DFT results

According to RPBE on rescaled PBEsol geometries, the [0001] step on the (10-10) surface of hexagonal cobalt metal in P63/mmc, hexagonal (one-layer step derived from non-reconstructed vicinal (3-1-20), 6.1 Å terraces capped by a narrowly spaced plane pair, second most energetically favorable edge termination at the PBEsol level, its lowest-coordination site being Co with 5 nearest neighbors) (remark: the same calculation in r2SCAN+rVV10 missed its lab check) has a step formation energy per period of 903 meV and a step formation energy per length of 221.9 meV/Å.